Calculated properties

Formula & Space group & Theory & Mixing energy relative to Cu$_2$HgSnS$_4$ and Ag$_2$HgSnS$_4$ in the I$\bar{4}$2m structure [meV atom⁻¹] \\
\hline
tetragonal CuAgHgSnS$_4$ & I$\bar{4}$, tetragonal & PBEsol+D3(BJ) & -3.140 \\